Calculations on MnAuSn (#216) with r²SCAN yield a G of 29 GPa and a modulus of elasticity of 78 GPa. Calculations on Ag$_{16}$RhSn$_7$Te$_8$S$_{16}$(2-10) surface (#1) with r2SCAN+rVV10 (remark: may be polar) yield a surface energy γ of 0.6 J/m².